First-principles data

an extra Ge atom in organosilicate glass (SiCOH) with CH2 as a quarter of its bridges (charge +2, Fermi level at mid-gap, mean over cells' lowest sites) was studied in HSE06 on r2SCAN geometries (remark: not checked against measurements; the glass is a bond-switching model), where its solution energy relative to a free Ge atom equals 1.08 eV.
Hafnium on a lattice site in Ta (#229) was studied in r²SCAN (remark: not checked against measurements), where its solution energy of Hf relative to bulk Hf equals 0.45 eV.
Within PBEsol on r2SCAN geometries, interstitial cobalt in HfB$_{2}$ (#191) (remark: not checked against measurements; may not be converged with the cell's size; it pushes an atom of B off its site) is found to have a solution energy of Co relative to bulk Co of 6.64 eV.
Within optB86b-vdW on r2SCAN geometries, Sn on N's site in V2N (P-31m) (the lowest of the inequivalent sites, rich limits set by the pure elements or spontaneous vacancies, ignoring other compounds) (remark: not checked against measurements) is found to have a solution energy of Sn under V-rich conditions, relative to bulk Sn of 5.83 eV and a solution energy of Sn under N-rich conditions, relative to bulk Sn of 9.12 eV.